Relaxed structures from a DFT study of Zn on Hf's site near the interface of amorphous HfO2 on amorphous In3GaZn2O8

They can include metastable forms and reference structures, such as a clean host or a free molecule. Learned potentials proposed many of the starting structures, and made any amorphous part.

A periodic cell (Ga20Hf79In60O320Zn41, charge -2), relaxed in HSE06:
520
Lattice="11 11 0 -11 11 0 0 0 26.6804" pbc="T T T"
In 1.678 20.252 0.204
O 4.333 5.762 0.324
In 1.703 9.24 0.286
O 4.317 16.77 0.312
O -6.007 11.046 0.534
O 5.015 11.05 0.551
Ga 0.83 4.059 0.737
O -7.56 8.292 0.701
O 3.461 8.282 0.709
Ga 0.81 15.095 0.775
In -1.361 1.799 0.927
O -0.492 5.384 0.916
O -0.503 16.414 0.928
In -1.388 12.834 0.957
O 0.398 7.779 1.127
Zn -5.948 12.901 1.102
Zn 5.047 12.907 1.122
O 0.387 18.802 1.093
O -3.978 5.319 1.429
Zn -4.108 7.41 1.419
Zn 6.899 7.402 1.442
O -3.983 16.315 1.442
O -3.579 9.657 1.461
O 7.423 9.686 1.456
O -2.151 7.35 1.564
O -2.153 18.369 1.567
In -1.403 9.394 1.792
In -1.405 20.413 1.766
O 0.595 2.575 1.902
In -6.18 9.523 1.941
In 4.846 9.516 1.947
O 0.682 10.212 1.908
In -9.091 11.941 1.905
O 0.588 13.6 1.926
O 0.685 21.226 1.868
O 1.934 5.053 1.956
In 1.876 11.945 1.97
O 1.92 16.078 1.991
In 3.656 6.522 2.096
In 3.639 17.535 2.087
In -2.11 5.271 2.349
Zn -3.802 11.412 2.271
Zn 7.201 11.427 2.279
Ga 0.726 6.444 2.398
O -7.447 13.158 2.439
O 3.541 13.158 2.45
Zn 5.931 15.147 2.447
In -2.112 16.286 2.354
Ga 0.71 17.485 2.39
O -1.779 11.413 2.481
O 9.222 11.423 2.478
O -4.561 13.293 2.504
O 6.434 13.298 2.522
Zn -5.066 15.138 2.466
O -5.645 7.635 2.746
O -1.831 3.213 2.772
O 5.361 7.63 2.77
O -1.837 14.221 2.767
O -7.905 10.422 2.921
O 3.097 10.401 2.926
O 2.098 18.383 3.249
Zn 3.012 3.823 3.271
O 2.111 7.349 3.259
Zn 3.015 14.832 3.286
O 4.594 16.052 3.44
O 4.593 5.042 3.451
O -5.245 10.709 3.534
O 5.758 10.71 3.542
O -0.52 5.981 3.655
In 1.514 9.237 3.697
O -0.52 17 3.657
In 1.501 20.272 3.675
O -0.764 9.101 3.885
Zn -6.806 11.844 3.856
Zn 4.197 11.837 3.851
O -0.764 20.114 3.867
In -0.005 3.337 4.001
Zn -3.238 13.441 3.963
Zn 7.763 13.448 3.977
In 0.001 14.355 4.003
O -3.117 5.631 4.241
O -3.12 16.643 4.237
O 0.646 1.276 4.32
O 0.657 12.277 4.301
In -1.073 11.122 4.522
In 9.92 11.123 4.527
In -5.259 6.592 4.662
In 5.744 6.593 4.671
In -1.791 7.392 4.667
In -1.784 18.408 4.67
O 1.836 4 4.754
O -3.747 8.11 4.85
O 1.845 14.99 4.778
O 7.258 8.112 4.868
O -3.006 11.687 4.936
O 7.991 11.688 4.95
In -4.389 9.951 5.315
In 6.606 9.95 5.321
O -7.539 12.305 5.524
O 3.456 12.311 5.512
O -1.206 3.674 5.636
O -1.208 14.678 5.628
O 3.806 6.909 5.677
O -9.178 9.326 5.727
O 1.815 9.281 5.743
O -3.942 14.109 5.672
O 7.054 14.104 5.694
O 3.803 17.917 5.667
Ga -2.919 15.668 5.844
Ga -2.919 4.66 5.857
In 2.591 5.255 6.225
In 2.594 16.264 6.242
O -6.276 9.71 6.318
O 4.713 9.71 6.316
In -9.482 12.074 6.262
In 1.514 12.112 6.259
O -4.689 5.535 6.356
O -4.695 16.526 6.355
O -1.12 7.908 6.547
Ga -7.679 8.483 6.506
Ga 3.325 8.47 6.52
O -0.366 11.023 6.526
O 10.624 11.01 6.535
O -1.107 18.927 6.545
Ga -6.745 11.401 6.943
Ga 4.241 11.404 6.928
In -3.379 12.436 6.945
Zn -5.493 14.605 6.885
Zn 5.503 14.606 6.91
Zn 0.288 9.162 6.982
In 7.605 12.429 6.965
Zn 0.314 20.156 6.994
O -3.566 10.369 7.192
O 7.401 10.366 7.205
O -5.434 12.582 7.396
O 5.548 12.578 7.407
O -2.186 16.324 7.426
O 3.831 4.266 7.501
O -2.184 5.291 7.451
O 1.014 5.497 7.491
O 3.838 15.291 7.524
O 1.004 16.504 7.487
In -0.427 3.951 7.662
In -0.441 14.962 7.658
O 0.847 2.227 7.914
Ga -1.854 7.02 7.941
O -8.273 11.258 7.926
O 2.712 11.268 7.907
O 0.849 13.245 7.918
Ga -1.846 18.047 7.941
O -1.927 2.302 8.068
O -1.92 13.299 8.052
Zn -4.668 6.061 8.182
Zn -4.619 17.053 8.183
O 2.771 19.113 8.226
O 2.806 8.104 8.252
In -0.703 11.582 8.577
In 10.291 11.565 8.575
O -3.461 7.545 8.73
O 7.542 7.554 8.732
O -4.661 15.088 8.807
O 6.331 15.088 8.824
O 0.466 9.758 8.863
O 0.466 20.757 8.879
Zn 1.472 6.712 8.989
Zn 1.47 17.705 8.999
In -3.943 9.649 9.08
In 7.016 9.648 9.09
O -0.592 7.009 9.283
O -0.583 18.028 9.284
Zn -5.546 12.344 9.421
Zn 5.42 12.322 9.433
Zn -8.869 12.919 9.36
Zn 2.116 12.943 9.382
In 2.604 9.781 9.532
O -5.916 10.416 9.539
In 4.311 4.467 9.551
In -8.408 9.759 9.556
O 4.993 10.393 9.569
In 4.294 15.472 9.592
O 9.023 10.041 9.724
O -1.958 10.061 9.743
O 7.29 12.257 9.727
O -0.994 15.232 9.749
In -2.977 3.357 9.752
O -0.96 4.224 9.787
O -5.74 6.427 9.843
O 5.281 6.413 9.844
O -3.684 12.315 9.755
In -2.978 14.381 9.782
O -7.008 13.454 9.879
O 3.984 13.452 9.89
O 2.667 5.658 10.258
Ga -0.499 8.798 10.268
O 2.651 16.668 10.264
Ga -0.504 19.802 10.288
O -0.573 1.186 10.523
O -0.562 12.218 10.524
O 1.306 8.026 10.717
O -8.686 11.449 10.742
O 2.311 11.44 10.746
Ga -1.191 5.897 10.776
Ga -1.196 16.905 10.766
O 1.323 19.047 10.757
In -3.996 7.046 10.986
In 7.012 7.053 11.027
In 3.794 7.172 11.147
O 6.603 9.059 11.134
O 1.66 2.966 11.176
O -2.98 5.264 11.158
O -4.322 9.066 11.15
O 1.675 13.972 11.184
O -2.987 16.269 11.175
In 3.765 18.182 11.188
O -1.826 7.659 11.324
In -2.46 11.621 11.272
In 8.525 11.566 11.251
O -1.844 18.667 11.32
O 3.55 9.135 11.541
O -7.375 9.169 11.462
Ga -5.796 10.135 11.508
Ga 5.138 10.126 11.541
In -0.377 3.016 11.578
In -0.364 14.059 11.586
O -2.476 2.697 11.765
O -2.452 13.739 11.814
Zn -10.235 11.359 11.861
Zn 0.762 11.394 11.866
In -7.422 12.904 11.916
In 3.547 12.935 11.936
O 4.06 4.061 12.106
In 2.048 4.773 12.115
O -0.192 9.691 12.094
O 4.054 15.09 12.084
O -0.104 16.208 12.08
O -0.221 20.691 12.091
O -0.114 5.224 12.161
O -5.558 11.876 12.211
O 5.408 11.878 12.218
In 2.012 15.815 12.155
O -5.547 6.748 12.548
O 5.402 6.747 12.564
In 1.329 8.326 12.794
Zn -2.947 4.204 12.896
In 1.221 19.223 12.865
O -2.938 10.698 13.015
O 8.019 10.669 12.999
Zn -2.85 15.267 12.975
In -1.876 8.803 13.08
O 2.701 17.642 13.138
In -1.871 19.764 13.125
O -0.15 1.522 13.158
O 2.606 6.598 13.179
O -0.158 12.52 13.169
Ga 5.019 5.072 13.267
Ga 4.975 16.107 13.267
O -8.355 12.011 13.563
O 2.622 12.021 13.587
O -5.782 9.849 13.666
O 5.18 9.854 13.677
O -4.567 15.07 13.78
O 6.398 15.1 13.787
O -0.295 7.483 13.853
O 1.296 14.953 13.945
O 1.251 3.937 13.952
Zn -5.125 8.041 13.995
Zn 5.847 8.049 14.042
O -0.363 18.521 13.961
O 7.687 7.734 14.086
O -3.254 7.764 14.118
Hf -4.605 11.387 14.223
Hf 6.364 11.396 14.194
Zn -7.612 10.35 14.325
Zn -0.017 16.58 14.277
O -1.795 4.6 14.403
Hf -0.015 5.575 14.363
Zn 3.361 10.387 14.373
O -1.834 15.789 14.527
Hf 1.227 2.022 14.693
O -8.763 8.764 14.687
O 2.235 8.764 14.684
Zn 9.825 11.742 14.705
Zn -1.172 11.756 14.741
Hf 1.196 13.135 14.668
O 4.359 5.299 14.999
O 4.334 16.293 15.007
O -5.744 12.905 15.09
O 5.223 12.929 15.079
Hf 3.172 6.972 15.327
O 8.1 11.44 15.349
O 0.511 10.946 15.429
O -10.456 10.997 15.386
O -2.882 11.395 15.407
Zn -2.586 17.65 15.442
Hf 3.112 17.977 15.374
Zn -2.702 6.726 15.58
O -0.535 2.458 15.661
O -6.083 7.954 15.685
O 4.869 8.012 15.726
O -0.56 13.468 15.657
O 1.499 5.935 15.82
Hf -5.092 14.866 15.763
Hf 5.836 14.905 15.756
O 1.507 16.94 15.904
O -0.985 5.941 16.245
O -5.108 10.745 16.191
O 5.889 10.773 16.199
O -8.51 13.417 16.234
O 2.483 13.353 16.249
O -7.843 10.752 16.277
O 7.504 13.801 16.348
Hf -1.742 3.863 16.422
O -4.026 5.44 16.394
O 3.173 10.677 16.36
O -3.439 13.785 16.38
Hf -1.695 14.966 16.425
O -3.997 16.425 16.375
O -1.145 17.054 16.626
Hf -9.592 9.747 16.671
Hf 1.371 9.734 16.669
Hf -6.604 12.211 16.848
Hf 4.357 12.238 16.824
O -3.33 7.922 17.086
O 7.616 7.949 17.061
Hf -5.169 8.915 17.204
O 2.524 7.795 17.311
Hf 5.845 8.959 17.286
Hf -3.155 11.903 17.336
Hf 7.807 11.903 17.273
O -6.256 14.374 17.332
O 4.702 14.401 17.347
O 2.612 18.919 17.331
O -0.113 19.351 17.345
O -0.178 8.26 17.386
O 0.153 4.122 17.597
Hf 0.623 6.377 17.637
O 9.498 10.685 17.626
O 0.112 15.065 17.633
Hf 0.565 17.393 17.622
O -1.447 10.642 17.676
Hf 2.025 3.303 17.926
Hf 1.984 14.281 17.931
O -1.76 2.069 18.246
O -2.343 4.654 18.212
O -5.011 12.265 18.333
O 5.969 12.296 18.296
O -2.429 15.506 18.292
Hf -3.869 16.997 18.315
Hf -1.911 19.781 18.256
Hf -3.91 6.015 18.365
O 5.296 7.337 18.405
O -5.654 7.369 18.449
Hf -1.931 8.8 18.367
O -1.743 12.968 18.365
O -6.467 9.889 18.534
O -3.734 10.018 18.531
O 7.27 10.064 18.518
O 1.392 10.586 18.521
O -9.69 10.704 18.466
O 2.195 5.191 18.712
O -7.613 12.898 18.678
O 3.393 12.875 18.691
O 2.187 16.119 18.742
O 4.609 9.803 18.773
O 0.892 2.129 19.12
O 0.911 13.07 19.124
Hf 3.524 8.056 19.193
Hf 10.457 11.538 19.247
Hf -7.415 8.139 19.328
Hf -0.451 11.501 19.275
O -5.004 15.832 19.348
Hf -0.934 3.673 19.426
Hf -5.72 14.01 19.436
Hf 5.22 13.982 19.426
O 6.067 15.748 19.386
O -0.311 5.868 19.519
O -2.642 7.168 19.513
Hf -0.966 14.61 19.466
O -0.319 16.825 19.547
O -2.616 18.179 19.468
O 1.472 7.717 19.763
O 1.49 18.698 19.772
O -0.891 20.43 19.89
O -0.94 9.463 20.034
Hf -5.082 10.695 20.038
Hf 2.639 11.57 20.091
Hf -8.501 11.658 20.06
Hf 6.236 10.976 20.151
O 6.803 13.266 20.506
O -4.168 13.446 20.543
Hf 1.533 5.776 20.638
O 3.661 6.624 20.631
Hf 1.53 16.758 20.616
O 3.642 17.566 20.626
O -1.145 1.985 20.698
O -2.284 4.481 20.737
O -8.289 9.696 20.721
O -6.477 12.025 20.721
O 2.977 9.583 20.78
O 4.572 12.05 20.77
O -1.093 12.845 20.779
O -2.239 15.459 20.804
O -5.906 9.055 20.931
O 0.513 4.003 21.026
O 0.797 11.103 21.021
O -10.37 11.177 20.994
O 0.525 14.946 21.042
O 7.966 10.876 21.073
O -6.707 14.69 21.129
Hf -1.703 17.338 21.134
Hf -1.685 6.331 21.152
Hf 0.79 9.04 21.238
O 4.342 14.699 21.151
Hf 0.671 20.057 21.185
O -3.642 10.642 21.387
O 5.835 9.584 21.664
O -8.695 12.913 21.692
O 2.36 12.916 21.666
O 0.126 6.976 21.902
Hf 7.464 14.447 21.947
O 0.09 17.966 21.904
Hf -3.533 14.498 22.032
Hf 0.334 2.137 22.056
O -2.938 7.613 22.097
Hf 0.411 13.132 22.075
O -2.984 18.608 22.082
Hf 4.393 5.5 22.19
Hf 4.408 16.523 22.201
O -4.567 5.192 22.393
O -4.601 16.214 22.394
O 2.28 5.647 22.523
Hf 7.965 9.568 22.532
O 2.275 16.645 22.517
Hf -7.109 9.145 22.567
Hf 4.05 9.207 22.65
Hf -6.852 13.144 22.632
Hf -2.758 9.526 22.662
Hf 4.136 13.19 22.672
O -0.926 20.387 22.734
O -0.742 9.405 22.814
O 1.943 19.568 22.825
O 2.022 8.565 22.853
O -2.108 5.391 23.078
O -6.794 11.032 23.113
O -2.161 16.373 23.102
O 4.043 11.129 23.193
O 6.18 13.34 23.232
O -2.165 2.651 23.269
O 4.812 7.349 23.261
O -6.21 7.378 23.264
O -4.831 13.353 23.286
O -2.158 13.63 23.327
O 4.036 4.056 23.618
O 4.05 15.09 23.623
O 0.554 0.659 23.681
O 0.651 11.677 23.75
O 0.393 3.232 23.8
Hf -3.715 6.582 23.796
Hf 1.373 6.884 23.817
O 0.401 14.239 23.822
Hf -3.748 17.607 23.794
Hf 1.334 17.861 23.798
O 8.506 10.912 24.181
O -3.69 8.637 24.265
O 7.199 8.634 24.288
O -2.376 10.914 24.261
Hf -1.29 4.223 24.545
O -7.818 12.814 24.529
O 3.217 12.946 24.644
Hf -1.312 15.218 24.56
Hf -0.59 21.222 24.577
Hf -0.47 10.262 24.695
Hf -3.484 12.707 24.697
Hf 7.509 12.717 24.678
O -7.271 9.208 24.845
O 3.837 9.225 24.836
O -0.047 5.915 24.911
O -4.868 11.172 24.949
O -0.071 16.905 24.91
O -5.227 5.827 25.003
O 5.763 5.808 25.015
O 2.823 6.313 25.045
O 6.087 11.229 24.951
O 2.799 17.308 25.031
Hf 1.137 1.868 25.235
Hf -6.881 11.121 25.249
O 0.534 19.507 25.198
O 0.605 8.518 25.252
Hf 4.088 11.173 25.294
Hf 1.147 12.937 25.286
O -2.962 3.517 25.496
O -2.567 6.24 25.481
O -2.967 14.498 25.54
O -2.597 17.247 25.492
Hf 3.837 4.336 25.583
Hf -6.525 7.392 25.573
Hf 4.509 7.391 25.583
Hf 3.827 15.321 25.59
Hf 7.261 9.89 26.048
O -0.205 0.548 26.127
Hf -3.691 9.878 26.061
O -0.409 3.113 26.199
O -1.685 9.149 26.22
O -0.178 11.598 26.202
O -0.42 14.143 26.227
O -1.743 20.153 26.179
O 2.151 3.496 26.253
Zn -4.25 4.699 26.306
O 2.133 14.55 26.305
Zn -4.251 15.697 26.318
Hf -0.988 18.125 26.336
Hf -0.96 7.107 26.359
O -5.744 14.178 26.374
O 5.267 14.203 26.41
O -4.975 8.318 26.549
O -8.654 11.305 26.479
O 2.348 11.299 26.519
O 6.012 8.317 26.613
O -3.069 11.951 26.649
O 7.938 11.963 26.614
